PBEsol gives Pb4SSe2Te (C2/m) a lowest ω_opt(Γ) (< 0 if imaginary) of 30.66 1/cm.
MACE-MPA-0 (machine-learned potential) predicts that ZrTi2FeNi2 (P2_1/m) (remark: doubtful) has a lowest ω_opt(Γ) (< 0 if imaginary) of 31.54 1/cm.
SevenNet-l3i5 (machine-learned potential) predicts that Hf3CN2 (Immm) has a lowest ω_opt(Γ) (< 0 if imaginary) of 110.8 1/cm.
PBE predicts that Pb3S2Se (P-3m1) has a lowest ω_opt(Γ) (< 0 if imaginary) of 46.41 1/cm.
PBEsol gives NiCu2Al3 (P-3m1) a lowest ω_opt(Γ) (< 0 if imaginary) of 114.5 1/cm.
PET-MAD-S 1.6 (machine-learned potential) predicts that AuCuSn8 (C222) has a lowest ω_opt(Γ) (< 0 if imaginary) of 31.93 1/cm.
LDA predicts that Al2NP (P3m1) has a lowest ω_opt(Γ) (< 0 if imaginary) of 144.3 1/cm.
PBE predicts that PbSnSSe (R3m) has a lowest ω_opt(Γ) (< 0 if imaginary) of 25.11 1/cm.
PBE predicts that YScN2 (P4/mmm) has a lowest ω_opt(Γ) (< 0 if imaginary) of -154.4 1/cm.
PET-OMat-S (machine-learned potential) predicts that GaAlAsSb (R3m) has a lowest ω_opt(Γ) (< 0 if imaginary) of 55.50 1/cm.
PET-OMat-S (machine-learned potential) predicts that FeCo2Pd2 (C2/m) has a lowest ω_opt(Γ) (< 0 if imaginary) of 111.5 1/cm.
PET-OMat-S (machine-learned potential) gives CrMoCN (P-6m2) a lowest ω_opt(Γ) (< 0 if imaginary) of 124.3 1/cm.
PET-OMat-S (machine-learned potential) gives Ta2NbC3 (Immm) a lowest ω_opt(Γ) (< 0 if imaginary) of 106.4 1/cm.
PET-OMAD-S (machine-learned potential) gives ordered Sn0.5Ge0.25Si0.25 (C2/m) a lowest ω_opt(Γ) (< 0 if imaginary) of 32.16 1/cm.
MACE-MPA-0+D3(BJ) (machine-learned potential) gives Cu2InAlO4 (P-3m1) a lowest ω_opt(Γ) (< 0 if imaginary) of 44.01 1/cm.
MACE-MPA-0+D3(BJ) (machine-learned potential) gives BiSbSTe2 (R3m) a lowest ω_opt(Γ) (< 0 if imaginary) of 44.07 1/cm.